Calculations on KFeF3 (space group I4/mcm) with DFT (r2SCAN) yield a net magnetic moment of 0.00 μB/atom.